Relaxed structures from a DFT study of an O vacancy near the interface of SiO2 on Si0.75Ge0.25(110) strained to Si

They can include metastable forms and reference structures, such as a clean host or a free molecule. Learned potentials proposed many of the starting structures, and made any amorphous part.

A reaction's end (Ge24H8O72Si128), relaxed in r2SCAN:
232
Lattice="10.8886 0 0 0 11.5491 0 -0.1192 0.8476 31.2664" pbc="T T T"
Si 1.524 4.103 0.545
Si 1.503 0.329 0.609
Si 7.938 2.174 0.65
Si 7.98 6.092 0.604
Si 1.476 7.909 0.648
Si 2.875 6.048 0.675
Si 2.737 9.891 0.705
Si 2.907 2.208 0.779
Si 6.691 4.152 0.83
Si 6.726 8.049 0.825
Si 8.086 9.951 0.792
Si 6.641 0.226 0.863
Si 0.01 0.316 2.498
Si 9.502 2.217 2.466
Si 0.025 4.136 2.452
Si 9.499 6.038 2.452
Ge 0.022 7.963 2.565
Si 9.546 9.937 2.612
Si 4.034 6.063 2.712
Si 3.995 9.917 2.696
Si 5.353 0.26 2.79
Si 4.054 2.195 2.792
Ge 5.41 4.14 2.806
Ge 5.407 8.008 2.782
Si 1.239 0.286 4.54
Si 8.164 2.21 4.476
Si 1.286 4.177 4.49
Si 8.203 6.06 4.488
Si 6.788 0.305 4.624
Ge 2.614 2.216 4.646
Si 2.67 6.064 4.604
Si 1.299 7.959 4.61
Ge 2.645 9.917 4.636
Ge 8.188 9.919 4.598
Si 6.858 4.146 4.659
Si 6.825 7.962 4.668
Si 10.849 0.264 6.511
Ge 9.464 2.189 6.495
Ge -0.022 4.17 6.497
Si 4.077 6.061 6.51
Si 9.493 6.106 6.465
Si 5.455 0.277 6.566
Ge 4.071 2.227 6.596
Si 5.467 4.163 6.556
Si 5.43 7.991 6.569
Si 10.86 7.998 6.552
Si 4.077 9.918 6.568
Si 9.509 9.908 6.581
Ge 8.116 6.084 8.424
Ge 1.335 0.289 8.481
Si 6.783 0.288 8.499
Si 2.695 2.241 8.539
Si 8.119 2.211 8.486
Si 1.327 4.128 8.488
Si 6.767 4.124 8.496
Ge 2.711 6.071 8.482
Si 1.331 8.017 8.483
Si 6.739 8.027 8.528
Si 2.731 9.897 8.508
Si 8.138 9.919 8.5
Si 9.476 2.213 10.422
Si -0.025 4.112 10.418
Si 4.064 6.108 10.444
Ge 9.529 6.088 10.405
Si 0.006 8.044 10.437
Si 9.5 9.924 10.421
Ge 5.4 0.29 10.457
Si 10.841 0.296 10.451
Si 4.001 2.225 10.476
Ge 5.407 4.148 10.462
Si 5.417 8.012 10.485
Si 4.024 9.89 10.481
Si 2.66 2.214 12.404
Si 8.124 2.22 12.365
Si 1.299 4.128 12.364
Si 6.77 4.12 12.417
Ge 2.657 6.092 12.367
Ge 8.12 6.082 12.394
Si 1.293 8.049 12.415
Si 6.726 8.022 12.447
Si 2.69 9.933 12.431
Ge 8.155 9.922 12.401
Si 1.321 11.836 12.38
Si 6.768 11.86 12.418
Si 4.035 2.199 14.314
Ge 9.493 2.248 14.326
Si 5.396 4.106 14.32
Si -0.007 4.178 14.317
Si 9.514 6.093 14.32
Si 5.406 11.861 14.335
Ge 4.075 6.096 14.351
Si -0.031 8.001 14.372
Si 5.395 8.071 14.404
Si 9.48 9.891 14.394
Si 4.003 9.964 14.41
Ge -0.002 11.818 14.382
Si 1.443 4.112 16.175
Si 6.702 4.139 16.249
Ge 8.046 6.099 16.201
Si 2.768 2.188 16.282
Si 2.746 6.025 16.318
Si 8.055 9.952 16.267
Si 6.729 11.869 16.279
Ge 8.159 2.259 16.356
Ge 1.321 7.977 16.377
Si 6.663 8.062 16.392
Si 2.672 9.965 16.4
Si 1.307 11.902 16.392
Si 9.502 5.996 18.043
Si 0.149 4.228 18.069
Si 4.104 2.185 18.237
Si 10.653 8.028 18.229
Si 9.398 10.03 18.166
Si 5.424 11.788 18.235
Si 5.507 4.058 18.268
Si 4.075 5.953 18.268
Si 10.777 11.93 18.327
Si 9.512 2.464 18.365
Si 5.262 7.954 18.369
Si 3.956 9.978 18.402
H 3.181 2.2 19.412
O 8.612 5.493 19.354
O 6.593 3.843 19.516
O 1.022 4.378 19.478
O 6.442 11.72 19.533
O 3.13 5.964 19.616
O 8.523 10.084 19.566
O 0.798 11.652 19.67
Si 8.203 3.955 19.767
O 6.102 7.69 19.784
O 3.048 10.283 19.759
Si 1.884 5.36 20.44
Si 0.227 7.946 20.51
Si 7.428 10.847 20.466
Si 1.705 10.673 20.595
O 0.994 6.59 20.989
O 0.987 9.289 21.007
H 9.784 7.949 21.139
O 8.598 3.848 21.331
Si 6.106 8.182 21.317
O 6.678 9.696 21.32
O 8.097 11.898 21.498
O 2.414 4.527 21.707
H 4.699 11.159 21.93
O 4.621 8.236 21.981
O 1.911 11.448 21.984
H 4.751 11.89 22.045
O 6.951 7.172 22.275
O 4.9 3.946 22.491
O 3.034 2.105 22.581
Si 3.308 3.688 22.729
Si 8.803 4.523 22.785
O 9.183 6.107 22.829
Si 7.692 0.821 22.993
O 6.543 1.952 22.971
Si 2.055 0.968 23.178
Si 8.118 7.192 23.414
Si 6.066 3.401 23.489
O 10.004 3.75 23.522
O 7.369 4.354 23.542
Si 4.455 8.335 23.593
O 8.438 8.785 23.626
O 0.681 1.66 23.67
O 8.991 1.34 23.766
O 7.089 11.117 23.776
O 3.224 9.285 23.982
Si 10.203 2.296 24.208
O 4.122 6.859 24.195
O 5.842 8.899 24.226
O 2.951 4.054 24.275
Si 7.27 9.653 24.386
O 2.687 11.781 24.479
H 0.398 9.185 24.794
O 0.8 10.055 24.84
O 5.396 3.338 24.975
O 7.882 6.732 24.97
Si 2.398 10.263 24.976
Si 3.947 3.81 25.54
Si 3.627 6.697 25.735
O 10.129 2.488 25.819
O 2.023 6.951 25.843
O 7.626 9.856 25.952
O 10.305 7.128 26.097
O 4.036 5.239 26.304
Si 8.832 6.433 26.252
O 9.094 4.843 26.353
H 6.732 12.213 26.408
O 3.353 2.677 26.513
O 2.883 10.023 26.508
O 4.391 7.846 26.562
Si 0.816 7.022 26.915
Si 9.481 3.405 26.983
Si 6.811 10.859 26.954
O 5.341 10.265 27.168
Si 4.096 9.272 27.27
O 8.13 7.024 27.582
O 8.141 2.777 27.65
O 1.419 1.31 27.765
Si 2.697 2.282 27.926
O 0.879 5.744 27.874
O 1.014 8.294 27.878
O 10.502 3.556 28.233
O 7.514 10.889 28.41
O 9.904 12.039 28.531
O 2.212 3.635 28.683
O 9.703 9.439 28.71
O 3.765 1.484 28.848
Si 0.821 4.45 28.816
O 3.87 8.885 28.83
O 7.406 4.956 28.92
Si 0.58 12.13 28.937
Si 7.468 3.358 29.005
Si 7.441 6.557 28.964
Si 0.379 9.187 29.047
O 5.941 2.857 29.092
O 5.933 7.149 29.064
O 1.144 10.617 29.104
Si 8.96 10.832 29.078
Si 4.782 7.994 29.837
Si 4.814 2.071 29.927
O 8.322 2.922 30.325
O 8.331 7 30.261
O 0.701 1.339 30.368
O 0.586 4.862 30.363
O 0.5 8.525 30.515
O 3.8 6.991 30.651
O 8.868 10.939 30.684
O 5.531 0.914 30.796
O 5.531 9.014 30.842
H 3.568 10.754 30.836
O 4.004 3.059 30.919
H 5.595 5.033 30.981

A reaction's end (Ge24H8O72Si128), relaxed in r2SCAN:
232
Lattice="10.8886 0 0 0 11.5491 0 -0.1192 0.8476 31.2664" pbc="T T T"
Si 1.514 4.098 0.539
Si 1.504 0.335 0.61
Si 7.941 2.173 0.627
Si 7.973 6.089 0.614
Si 1.469 7.91 0.643
Si 2.863 6.045 0.671
Si 2.733 9.892 0.701
Si 2.912 2.212 0.773
Si 6.689 4.146 0.83
Si 6.719 8.047 0.829
Si 8.083 9.948 0.794
Si 6.64 0.227 0.85
Si 0.009 0.312 2.498
Si 9.498 2.21 2.457
Si 0.023 4.128 2.453
Si 9.497 6.032 2.456
Ge 0.019 7.958 2.563
Si 9.544 9.933 2.614
Si 4.03 6.054 2.707
Si 3.993 9.913 2.692
Si 5.355 0.256 2.782
Si 4.053 2.19 2.79
Ge 5.41 4.132 2.808
Ge 5.4 8.002 2.783
Si 1.239 0.278 4.54
Si 8.162 2.2 4.472
Si 1.285 4.165 4.492
Si 8.202 6.049 4.491
Si 6.786 0.295 4.62
Ge 2.616 2.206 4.647
Si 2.67 6.052 4.602
Si 1.299 7.949 4.607
Ge 2.646 9.908 4.634
Ge 8.186 9.909 4.598
Si 6.856 4.136 4.663
Si 6.823 7.951 4.667
Si 10.849 0.25 6.51
Ge 9.463 2.175 6.494
Ge -0.022 4.155 6.501
Si 4.077 6.046 6.51
Si 9.493 6.092 6.468
Si 10.861 7.984 6.55
Si 5.456 0.263 6.564
Ge 4.073 2.212 6.599
Si 5.469 4.148 6.565
Si 5.432 7.975 6.569
Si 4.079 9.903 6.564
Si 9.509 9.894 6.581
Ge 8.12 6.064 8.43
Ge 1.338 0.271 8.476
Si 6.784 0.27 8.499
Si 2.697 2.224 8.542
Si 8.122 2.193 8.49
Si 1.328 4.108 8.492
Si 6.769 4.105 8.509
Ge 2.712 6.051 8.481
Si 1.332 7.999 8.481
Si 6.743 8.007 8.528
Si 2.733 9.878 8.503
Si 8.14 9.901 8.501
Si 9.479 2.191 10.427
Si -0.016 4.085 10.429
Si 4.066 6.082 10.443
Ge 9.541 6.061 10.408
Si 0.01 8.022 10.437
Si 9.501 9.903 10.424
Si 10.847 11.823 10.446
Si 4.001 2.207 10.483
Ge 5.414 4.125 10.484
Si 5.42 7.985 10.483
Si 4.027 9.865 10.474
Ge 5.395 11.821 10.454
Si 2.673 2.194 12.421
Si 8.129 2.193 12.373
Si 1.301 4.098 12.385
Ge 8.136 6.048 12.395
Ge 2.664 6.057 12.368
Si 1.299 8.019 12.414
Si 6.739 7.977 12.436
Si 2.699 9.902 12.424
Ge 8.136 9.905 12.393
Si 1.333 11.812 12.37
Si 6.757 11.848 12.415
Si 6.776 4.096 12.45
Si 4.038 2.198 14.347
Ge 9.484 2.216 14.343
Si -0.017 4.142 14.338
Si 9.517 6.059 14.329
Si -0.056 7.992 14.349
Si 5.404 11.843 14.34
Si 5.434 4.075 14.39
Ge 4.068 6.043 14.362
Si 5.421 8.002 14.393
Si 4.066 9.905 14.367
Si 9.465 9.876 14.375
Ge 0.007 11.789 14.362
Ge 8.082 6.05 16.232
Si 2.757 2.21 16.315
Si 1.326 4.093 16.274
Si 2.626 6.026 16.256
Ge 1.303 8.009 16.33
Si 2.778 9.9 16.347
Si 8.059 9.899 16.262
Si 1.448 11.808 16.279
Si 6.741 11.824 16.271
Ge 8.174 2.188 16.399
Si 6.717 4.103 16.371
Si 6.678 8.004 16.391
Si 9.472 6.06 18.135
Si 9.432 9.965 18.135
Si 0.021 4.161 18.239
Si 3.896 6.061 18.188
Si 10.722 8.011 18.241
Si 0.09 11.712 18.156
Si 5.45 11.824 18.229
Si 9.724 2.112 18.276
Si 4.107 2.211 18.278
Si 5.324 4.229 18.305
Si 5.252 7.953 18.351
Si 4.023 9.988 18.379
H 8.195 3.685 18.827
H 3.173 2.145 19.443
O 8.426 6.053 19.442
O 2.962 6.066 19.547
O 8.572 10.157 19.535
O 6.455 11.761 19.538
H 8.998 1.898 19.555
O 0.981 4.31 19.585
O 0.899 11.507 19.581
O 6.151 4.521 19.735
O 6.027 7.671 19.793
O 3.17 10.238 19.779
Si 7.764 4.623 19.854
Si 7.453 10.872 20.445
Si 1.836 5.37 20.468
Si 0.257 7.959 20.545
Si 1.808 10.621 20.584
O 1.125 9.233 21.046
O 0.897 6.547 21.053
H 9.807 8.069 21.152
O 8.375 4.197 21.281
Si 6.094 8.204 21.309
O 6.676 9.712 21.265
O 8.104 11.892 21.517
O 2.495 4.587 21.703
O 1.983 11.471 21.936
O 4.625 8.262 22.004
O 6.974 7.212 22.268
O 4.938 3.985 22.536
O 3.066 2.135 22.558
Si 3.346 3.716 22.732
Si 8.752 4.617 22.796
O 9.199 6.177 22.938
Si 7.689 0.83 23.001
O 6.595 2.01 22.968
Si 2.08 0.994 23.137
O 9.953 3.697 23.334
Si 8.107 7.272 23.446
Si 6.089 3.429 23.538
O 0.687 1.679 23.601
O 7.381 4.396 23.646
Si 4.447 8.357 23.61
O 8.417 8.867 23.633
O 9.004 1.281 23.796
O 6.998 11.158 23.768
O 3.216 9.309 23.992
Si 10.198 2.304 24.134
O 4.11 6.878 24.204
O 2.958 4.061 24.276
O 5.83 8.914 24.257
Si 7.235 9.709 24.401
O 2.688 11.812 24.454
H 0.379 9.241 24.847
O 0.795 10.105 24.839
O 5.396 3.328 25.01
O 7.843 6.834 25.005
Si 2.395 10.302 24.975
Si 3.941 3.819 25.551
O 10.139 2.586 25.736
Si 3.611 6.71 25.741
O 2.005 6.952 25.844
O 7.616 9.933 25.957
O 10.293 7.176 26.108
O 9.073 4.898 26.323
O 4.029 5.252 26.308
Si 8.814 6.491 26.26
O 3.334 2.69 26.517
O 2.881 10.064 26.509
H 6.68 12.264 26.458
O 4.362 7.865 26.572
Si 9.477 3.455 26.931
Si 0.806 7.052 26.921
Si 6.788 10.902 26.98
O 5.334 10.272 27.189
Si 4.078 9.293 27.279
O 8.147 2.809 27.609
O 8.127 7.058 27.606
O 1.4 1.333 27.771
Si 2.681 2.301 27.932
O 0.864 5.791 27.902
O 1.022 8.336 27.865
O 10.499 3.591 28.183
O 7.502 10.915 28.43
O 9.891 12.058 28.54
O 2.199 3.66 28.681
O 9.7 9.457 28.702
O 3.751 1.501 28.849
Si 0.805 4.473 28.81
O 3.855 8.9 28.839
O 7.393 4.965 28.903
Si 0.567 12.151 28.945
Si 7.47 3.366 28.976
Si 7.428 6.565 28.972
Si 0.376 9.209 29.045
O 5.947 2.85 29.068
O 5.92 7.156 29.067
O 1.135 10.64 29.115
Si 8.954 10.845 29.084
Si 4.769 8.002 29.84
Si 4.816 2.08 29.917
O 8.322 2.929 30.299
O 8.32 6.996 30.271
O 0.691 1.359 30.375
O 0.56 4.852 30.365
O 0.498 8.532 30.506
O 3.788 6.993 30.647
O 8.875 10.935 30.692
O 5.528 0.918 30.785
O 5.521 9.015 30.849
H 3.564 10.754 30.832
O 4.012 3.07 30.914
H 5.593 5.038 30.981

A reaction's end (Ge24H8O72Si128), relaxed in r2SCAN:
232
Lattice="10.8886 0 0 0 11.5491 0 -0.1192 0.8476 31.2664" pbc="T T T"
Si 1.519 4.102 0.546
Si 1.499 0.329 0.609
Si 7.978 6.094 0.604
Si 1.473 7.909 0.647
Si 7.934 2.175 0.651
Si 2.871 6.046 0.676
Si 2.734 9.891 0.705
Si 2.902 2.208 0.78
Si 6.689 4.153 0.83
Si 6.722 8.049 0.826
Si 8.082 9.952 0.792
Si 6.637 0.228 0.863
Si 0.006 0.316 2.498
Si 9.498 2.217 2.466
Si 0.021 4.136 2.452
Si 9.496 6.04 2.452
Ge 0.02 7.964 2.565
Si 9.542 9.938 2.612
Si 4.031 6.064 2.713
Si 3.992 9.918 2.696
Si 5.35 0.261 2.79
Si 4.051 2.196 2.792
Ge 5.407 4.141 2.806
Ge 5.403 8.009 2.782
Si 1.237 0.287 4.54
Si 8.16 2.211 4.476
Si 1.283 4.178 4.49
Si 8.2 6.061 4.488
Si 6.785 0.306 4.625
Ge 2.612 2.217 4.646
Si 2.667 6.065 4.605
Si 1.296 7.96 4.61
Ge 2.643 9.918 4.637
Ge 8.185 9.919 4.598
Si 6.855 4.147 4.659
Si 6.822 7.963 4.668
Si 10.847 0.264 6.511
Ge 9.462 2.189 6.495
Ge -0.024 4.17 6.496
Si 4.074 6.062 6.511
Si 9.491 6.107 6.465
Si 5.452 0.278 6.566
Ge 4.069 2.228 6.596
Si 5.465 4.164 6.556
Si 5.428 7.992 6.569
Si 10.858 7.999 6.552
Si 4.074 9.919 6.568
Si 9.507 9.909 6.581
Ge 8.115 6.085 8.425
Ge 1.333 0.29 8.48
Si 6.782 0.288 8.499
Si 2.693 2.242 8.538
Si 8.117 2.212 8.486
Si 1.325 4.129 8.486
Si 6.766 4.125 8.496
Ge 2.709 6.072 8.483
Si 1.329 8.018 8.484
Si 6.738 8.028 8.527
Si 2.729 9.898 8.509
Si 8.137 9.92 8.5
Si 10.84 0.297 10.45
Si 9.474 2.213 10.423
Si -0.026 4.112 10.415
Si 4.064 6.109 10.445
Ge 9.528 6.09 10.405
Si 0.006 8.045 10.439
Si 9.499 9.924 10.421
Ge 5.399 0.291 10.458
Si 4.002 2.226 10.475
Ge 5.407 4.149 10.461
Si 5.416 8.013 10.484
Si 4.023 9.891 10.482
Si 2.662 2.215 12.402
Si 8.123 2.221 12.366
Si 1.3 4.129 12.359
Si 6.768 4.122 12.417
Ge 2.659 6.093 12.37
Ge 8.118 6.084 12.394
Si 6.724 8.023 12.446
Si 1.294 8.05 12.418
Si 2.692 9.935 12.433
Ge 8.154 9.923 12.4
Si 1.323 11.837 12.377
Si 6.767 11.861 12.419
Si 4.035 2.2 14.314
Ge 9.495 2.251 14.324
Si 5.396 4.107 14.322
Si -0.006 4.181 14.308
Si 9.515 6.095 14.318
Si 5.408 11.864 14.34
Ge 4.074 6.098 14.356
Si -0.029 8.003 14.374
Si 5.395 8.073 14.403
Si 9.482 9.894 14.39
Si 4.004 9.966 14.414
Ge -0.002 11.82 14.377
Si 1.441 4.118 16.163
Si 6.706 4.141 16.249
Ge 8.05 6.101 16.201
Si 2.761 2.191 16.277
Si 2.745 6.03 16.325
Si 8.06 9.957 16.264
Si 6.737 11.877 16.282
Ge 8.171 2.265 16.361
Ge 1.318 7.982 16.384
Si 6.671 8.066 16.385
Si 2.671 9.968 16.405
Si 1.302 11.901 16.388
Si 9.502 5.998 18.047
Si 0.155 4.236 18.061
Si 4.097 2.195 18.229
Si 10.65 8.031 18.242
Si 9.385 10.027 18.174
Si 5.424 11.804 18.231
Si 5.507 4.064 18.266
Si 4.086 5.966 18.27
Si 10.779 11.916 18.329
Si 9.523 2.465 18.374
Si 5.277 7.964 18.361
Si 3.971 9.984 18.399
H 3.176 2.207 19.407
O 1.065 4.409 19.441
O 8.611 5.493 19.357
O 6.592 3.842 19.513
O 3.16 5.995 19.633
O 8.481 10.08 19.557
O 0.83 11.613 19.645
O 6.418 11.751 19.55
Si 8.201 3.955 19.769
O 6.114 7.71 19.779
O 3.092 10.283 19.777
Si 1.909 5.372 20.434
Si 0.244 7.947 20.521
Si 7.404 10.858 20.466
Si 1.738 10.664 20.597
H 0.48 2.321 20.893
O 1.003 6.585 20.995
O 1.025 9.279 21.015
H 10.701 2.329 21.215
H 9.806 7.963 21.163
O 8.585 3.852 21.336
Si 6.101 8.195 21.315
O 6.628 9.728 21.326
O 8.102 11.895 21.494
O 2.43 4.516 21.692
O 4.618 8.209 21.983
O 1.936 11.454 21.98
O 6.968 7.191 22.261
O 4.912 3.946 22.493
O 3.049 2.1 22.582
Si 3.32 3.685 22.724
Si 8.805 4.516 22.794
O 9.184 6.101 22.837
Si 7.7 0.817 22.992
O 6.549 1.944 22.973
Si 2.075 0.965 23.187
Si 8.124 7.197 23.411
Si 6.072 3.392 23.493
O 10.012 3.735 23.517
O 7.377 4.343 23.558
Si 4.458 8.319 23.593
O 8.445 8.79 23.628
O 0.708 1.646 23.719
O 9.011 1.325 23.753
O 7.088 11.115 23.773
O 3.226 9.268 23.982
Si 10.215 2.285 24.215
O 4.128 6.846 24.202
O 5.845 8.892 24.221
O 2.956 4.055 24.267
Si 7.27 9.652 24.385
O 2.723 11.767 24.474
H 0.393 9.206 24.792
O 0.809 10.069 24.828
O 5.395 3.328 24.976
O 7.88 6.738 24.968
Si 2.409 10.255 24.973
Si 3.944 3.804 25.537
Si 3.627 6.689 25.741
O 10.117 2.485 25.823
O 2.024 6.947 25.847
O 7.621 9.856 25.952
O 10.303 7.127 26.094
Si 8.829 6.434 26.25
O 4.033 5.229 26.308
O 9.087 4.844 26.351
H 6.717 12.21 26.405
O 3.345 2.672 26.508
O 2.883 10.011 26.508
O 4.394 7.837 26.567
Si 0.813 7.021 26.915
Si 9.472 3.406 26.984
Si 6.805 10.857 26.955
O 5.339 10.256 27.176
Si 4.094 9.263 27.274
O 8.127 7.025 27.581
O 8.133 2.778 27.652
O 1.415 1.31 27.765
Si 2.693 2.282 27.924
O 0.874 5.746 27.876
O 1.008 8.296 27.875
O 10.495 3.559 28.232
O 7.511 10.895 28.408
O 9.9 12.04 28.532
O 2.207 3.635 28.68
O 9.699 9.44 28.711
O 3.762 1.486 28.846
Si 0.816 4.451 28.816
O 3.863 8.877 28.833
O 7.407 4.958 28.921
Si 0.577 12.13 28.938
Si 7.463 3.36 29.007
Si 7.44 6.558 28.964
Si 0.375 9.188 29.046
O 5.935 2.864 29.094
O 5.931 7.149 29.066
O 1.14 10.617 29.104
Si 8.956 10.834 29.078
Si 4.779 7.991 29.84
Si 4.809 2.074 29.927
O 8.318 2.922 30.326
O 8.33 7.003 30.261
O 0.699 1.339 30.368
O 0.582 4.86 30.364
O 0.498 8.524 30.514
O 3.799 6.986 30.655
O 8.864 10.941 30.684
O 5.527 0.917 30.795
O 5.526 9.014 30.844
H 3.564 10.756 30.835
O 3.998 3.061 30.919
H 5.594 5.033 30.98

A reaction's end (Ge24H8O72Si128), relaxed in r2SCAN:
232
Lattice="10.8886 0 0 0 11.5491 0 -0.1192 0.8476 31.2664" pbc="T T T"
Si 1.513 4.098 0.54
Si 1.503 0.335 0.611
Si 7.94 2.173 0.628
Si 7.972 6.089 0.615
Si 1.468 7.91 0.644
Si 2.863 6.045 0.671
Si 2.732 9.892 0.702
Si 2.911 2.212 0.774
Si 6.688 4.146 0.83
Si 6.719 8.047 0.83
Si 8.082 9.948 0.794
Si 6.639 0.227 0.851
Si 0.009 0.312 2.499
Si 9.497 2.21 2.457
Si 0.022 4.127 2.453
Si 9.496 6.031 2.456
Ge 0.018 7.958 2.564
Si 9.543 9.932 2.614
Si 4.029 6.054 2.708
Si 3.992 9.913 2.692
Si 5.354 0.255 2.782
Si 4.052 2.189 2.791
Ge 5.409 4.132 2.808
Ge 5.399 8.001 2.784
Si 1.238 0.277 4.54
Si 8.162 2.199 4.472
Si 1.284 4.164 4.492
Si 8.202 6.048 4.492
Si 6.785 0.294 4.621
Ge 2.615 2.205 4.648
Si 2.669 6.051 4.603
Si 1.298 7.948 4.608
Ge 2.645 9.907 4.634
Ge 8.185 9.908 4.598
Si 6.856 4.135 4.664
Si 6.823 7.95 4.667
Si 10.848 0.249 6.51
Ge 9.462 2.173 6.494
Ge -0.023 4.153 6.501
Si 4.076 6.045 6.51
Si 9.493 6.09 6.469
Si 5.455 0.261 6.564
Ge 4.072 2.211 6.599
Si 5.468 4.147 6.565
Si 5.431 7.974 6.57
Si 10.86 7.982 6.55
Si 4.078 9.902 6.564
Si 9.508 9.893 6.581
Ge 8.12 6.062 8.431
Ge 1.337 0.269 8.476
Si 6.784 0.268 8.499
Si 2.696 2.223 8.543
Si 8.121 2.191 8.49
Si 1.327 4.107 8.493
Si 6.768 4.103 8.51
Ge 2.711 6.049 8.482
Si 1.331 7.997 8.481
Si 6.742 8.006 8.528
Si 2.732 9.876 8.503
Si 8.139 9.899 8.501
Si 9.479 2.189 10.428
Si -0.017 4.083 10.429
Si 4.065 6.08 10.443
Ge 9.54 6.059 10.408
Si 0.009 8.02 10.438
Si 9.5 9.902 10.424
Si 10.846 11.821 10.446
Si 4.001 2.205 10.484
Ge 5.413 4.123 10.485
Si 5.419 7.984 10.483
Si 4.026 9.864 10.474
Ge 5.394 11.819 10.454
Si 2.672 2.192 12.421
Si 8.128 2.192 12.373
Si 1.3 4.096 12.385
Ge 8.135 6.046 12.396
Ge 2.664 6.055 12.368
Si 1.299 8.018 12.414
Si 6.738 7.976 12.437
Si 2.698 9.901 12.424
Ge 8.136 9.903 12.393
Si 1.333 11.811 12.37
Si 6.756 11.846 12.415
Si 6.775 4.094 12.451
Si 4.037 2.196 14.347
Ge 9.483 2.215 14.343
Si -0.017 4.14 14.338
Si 9.517 6.058 14.329
Si 10.832 7.991 14.35
Si 5.403 11.842 14.34
Si 5.433 4.074 14.39
Ge 4.067 6.042 14.362
Si 5.42 8.001 14.393
Si 4.064 9.904 14.367
Si 9.464 9.875 14.375
Ge 0.006 11.787 14.362
Ge 8.081 6.05 16.232
Si 2.756 2.21 16.315
Si 1.325 4.092 16.274
Si 2.625 6.025 16.257
Ge 1.303 8.008 16.331
Si 2.777 9.899 16.347
Si 8.058 9.898 16.262
Si 1.447 11.807 16.279
Si 6.74 11.823 16.272
Ge 8.173 2.188 16.399
Si 6.716 4.103 16.372
Si 6.677 8.003 16.391
Si 9.471 6.061 18.135
Si 9.431 9.965 18.135
Si 0.021 4.161 18.239
Si 3.895 6.06 18.188
Si 10.721 8.011 18.241
Si 0.089 11.711 18.157
Si 5.449 11.824 18.23
Si 9.724 2.112 18.276
Si 4.106 2.211 18.278
Si 5.324 4.228 18.306
Si 5.251 7.953 18.351
Si 4.022 9.988 18.38
H 8.194 3.686 18.826
H 3.173 2.146 19.444
O 8.426 6.053 19.442
O 2.961 6.066 19.547
O 8.571 10.157 19.535
O 6.454 11.762 19.539
H 8.997 1.898 19.555
O 0.98 4.31 19.585
O 0.899 11.508 19.581
O 6.151 4.52 19.736
O 6.027 7.672 19.793
O 3.169 10.238 19.78
Si 7.764 4.623 19.854
Si 7.453 10.872 20.446
Si 1.835 5.37 20.468
Si 0.255 7.96 20.544
Si 1.807 10.621 20.584
O 1.123 9.233 21.046
O 0.896 6.548 21.053
H 9.806 8.069 21.152
O 8.376 4.197 21.28
Si 6.093 8.204 21.309
O 6.675 9.713 21.265
O 8.104 11.892 21.518
O 2.493 4.587 21.704
O 1.982 11.471 21.936
O 4.625 8.262 22.004
O 6.973 7.213 22.268
O 4.936 3.985 22.536
O 3.063 2.135 22.559
Si 3.343 3.716 22.733
Si 8.752 4.617 22.795
O 9.198 6.177 22.938
Si 7.687 0.83 23.002
O 6.592 2.01 22.968
Si 2.078 0.994 23.138
O 9.952 3.697 23.335
Si 8.107 7.272 23.446
Si 6.088 3.429 23.538
O 0.684 1.678 23.601
O 7.38 4.396 23.644
Si 4.447 8.356 23.611
O 8.417 8.867 23.634
O 9.001 1.283 23.797
O 6.997 11.157 23.768
O 3.217 9.31 23.993
Si 10.196 2.304 24.135
O 4.109 6.878 24.205
O 2.956 4.061 24.277
O 5.831 8.913 24.257
Si 7.235 9.709 24.401
O 2.686 11.812 24.455
H 0.381 9.238 24.845
O 0.795 10.103 24.839
O 5.394 3.329 25.01
O 7.842 6.834 25.005
Si 2.394 10.302 24.976
Si 3.94 3.819 25.551
O 10.138 2.587 25.737
Si 3.61 6.71 25.742
O 2.004 6.953 25.844
O 7.616 9.933 25.957
O 10.292 7.176 26.109
O 9.072 4.899 26.323
O 4.027 5.252 26.309
Si 8.813 6.491 26.26
O 3.333 2.69 26.518
O 2.881 10.065 26.509
H 6.68 12.264 26.458
O 4.361 7.864 26.573
Si 9.476 3.456 26.932
Si 0.805 7.053 26.921
Si 6.788 10.902 26.98
O 5.333 10.272 27.188
Si 4.077 9.293 27.28
O 8.147 2.809 27.61
O 8.126 7.059 27.606
O 1.399 1.333 27.772
Si 2.68 2.301 27.932
O 0.863 5.791 27.902
O 1.021 8.336 27.866
O 10.498 3.591 28.184
O 7.501 10.914 28.43
O 9.89 12.058 28.54
O 2.198 3.66 28.681
O 9.7 9.457 28.703
O 3.75 1.501 28.85
Si 0.804 4.473 28.811
O 3.855 8.9 28.839
O 7.393 4.966 28.904
Si 0.566 12.151 28.946
Si 7.47 3.366 28.977
Si 7.428 6.566 28.973
Si 0.376 9.209 29.045
O 5.946 2.85 29.069
O 5.919 7.157 29.068
O 1.134 10.64 29.116
Si 8.953 10.845 29.085
Si 4.768 8.003 29.84
Si 4.815 2.081 29.917
O 8.321 2.929 30.3
O 8.32 6.997 30.272
O 0.69 1.359 30.376
O 0.56 4.853 30.365
O 0.497 8.532 30.506
O 3.787 6.994 30.648
O 8.874 10.934 30.692
O 5.527 0.919 30.785
O 5.521 9.015 30.85
H 3.563 10.754 30.833
O 4.012 3.071 30.915
H 5.591 5.04 30.983
